Simulation summary

Q: What does r2SCAN give for the (10-10) rhombohedral NTa3 surface in R-3c, no. 167?
A: The surface energy is 2.8 J/m2.

Task: estimate the G0W0 from r²SCAN, before the exciton result for LiBiS2 in R-3m.
Answer: calculated band gap by G0W0, before the exciton 2.19 eV

Task: estimate the HSE06 result for monoclinic Ta2O5 (tantala) in C2/c, no. 15.
Answer: formation energy -2.9 eV/atom
In the lab, Ta2O5 (β) shows a formation enthalpy of -489 kcal/mol (powder, 298.15 K, combustion bomb calorimetry).

Task: estimate the derived from AMSET without the carriers' screening of phonons (r²SCAN's bands fitted to HSE06's, with spin-orbit coupling), and from the phonons' Boltzmann equation (r²SCAN+rVV10) result for InGaTeSe in R3m (temperature: 300).
Answer: peak figure of merit with electrons at 300 K for the calculated lattice 0.06